{"formula": "Sr2RhSi3", "sg": "Fmmm", "xc": "r2SCAN meta-GGA", "Sr 4d projected DOS at the Fermi level (states/eV per Sr atom)": 0.33, "Rh 4d projected DOS at the Fermi level (states/eV per Rh atom)": 0.71, "Si 3p projected DOS at the Fermi level (states/eV per Si atom)": 0.45}
{"formula": "Sr3Pt3Al2", "sg": "Pnma", "xc": "r2SCAN meta-GGA", "d_NN(Pt–Al) [Å]": 2.48, "d_NN(Sr–Pt) [Å]": 2.99}
{"formula": "Sr2PtIn", "sg": "Amm2", "xc": "r2SCAN meta-GGA", "d_NN(Pt–In) [Å]": 2.71, "d_NN(Sr–In) [Å]": 3.30, "d_NN(Sr–Pt) [Å]": 3.35}
{"formula": "BaLaNiTe3", "sg": "Cmcm", "xc": "HSE06 hybrid DFT", "calculated band gap [eV]": 0.96}
{"formula": "Sc2PdCuAl4", "sg": "Amm2", "xc": "r2SCAN meta-GGA", "spectral width of the hyperbolic regime [eV]": 0.00, "mean interband ε″ (800–2500 nm)": 34}
{"formula": "CuGaI4", "sg": "I-4", "xc": "r2SCAN+rVV10 shifted to the HSE06 gap", "optical absorption edge at 1 μm⁻¹ (direct transitions only) [eV]": 2.94, "calculated absorption onset relative to the band gap [eV]": 0.17, "optical absorption edge at 10 μm⁻¹ (direct transitions only) [eV]": 3.14, "589 nm absorption coefficient due to k-conserving transitions [per μm]": 0.00, "ideal solar cell efficiency η (thickness L = 0.5 μm, direct absorption) [%]": 5.0}
{"formula": "MoPd2Au", "sg": "R-3m", "xc": "r2SCAN meta-GGA", "4d orbital population per Mo atom (occupied states)": 5.1, "occupied Mo 4d band center relative to the Fermi level [eV]": -2.72, "4d orbital population per Pd atom (occupied states)": 9.3, "occupied Pd 4d band center relative to the Fermi level [eV]": -3.09, "5d orbital population per Au atom (occupied states)": 9.7, "occupied Au 5d band center relative to the Fermi level [eV]": -4.46}
{"formula": "RbAgZnTe2", "sg": "Cmme", "xc": "r2SCAN+rVV10 shifted to the HSE06 gap", "n_∞": 2.46, "electronic dielectric constant": 6.07, "refractive index at 589 nm": 2.69, "double refraction at long wavelengths": 0.110, "birefringence value (Δn) at λ = 589 nm": 0.166, "optical absorption edge at 1 μm⁻¹ (direct transitions only) [eV]": 2.66}